{"formula": "zirconium orthogermanate", "sg": "No. 113", "xc": "HSE06", "theoretical band gap [eV]": 4.31}